Calculated properties

- FeCr₂Se₄(1 1 0) surface in C2/m, monoclinic, d_slab = 10.2 Å: PBEsol+SOC total magnetic moment per atom 1.04 μ_B/atom
- γ-manganese dioxide(0 0 1) surface in C2/m, monoclinic, d_slab = 6.0 Å: PBEsol (remark: not the ground state) total magnetic moment per atom 1.00 μ_B/atom
- Mn₆Al₂GaB₆ in C2/m, monoclinic: r²SCAN (remark: doubtful: the cells may be in different spin or electronic states, so their differences needn't come from the stated change) total magnetic moment per atom 0.19 μ_B/atom
- CrPd₄(0 0 1) surface in I4/m, tetragonal, d_slab = 3.9 Å: HSE06 (remark: not the ground state) total magnetic moment per atom 0.82 μ_B/atom
- Np₂Pt₂In in P4/mbm, tetragonal: r²SCAN-L total magnetic moment per atom 1.45 μ_B/atom
- CrPt in P4/mmm, tetragonal: r²SCAN-L total magnetic moment per atom 0.49 μ_B/atom
- Np₂Rh₂In in P4/mbm, tetragonal: PBEsol total magnetic moment per atom 1.34 μ_B/atom
- CoAl₅ in P3̄m1, trigonal: LDA+SOC total magnetic moment per atom 0.08 μ_B/atom
- BaIrNiCu in R3m, (11-20) surface, 4.2 Å film: PBEsol+SOC total magnetic moment per atom 0.13 μ_B/atom
- Ba₃MnN₃ in P6₃/m, hexagonal: optPBE-vdW total magnetic moment per atom 0.13 μ_B/atom
- CoAgAl₂(101̄0) surface in P3̄m1, trigonal, d_slab = 9.8 Å: GAM total magnetic moment per atom 0.27 μ_B/atom
- Ti4Fe5Al in P4/mmm, (110) surface, 4.1 Å film: PBEsol (remark: doubtful) total magnetic moment per atom 0.47 μ_B/atom